{"formula": "cubic Pb2HfTiO6", "sg": "Fm-3m", "case": "+2.25% (001) biaxial strain", "xc": "DFT-PBE", "calculated smallest direct gap [eV]": 2.247}
{"formula": "tetragonal Rb6O2ClI", "sg": "P4/mmm", "xc": "DFT-PBE", "calculated smallest direct gap [eV]": 0.489}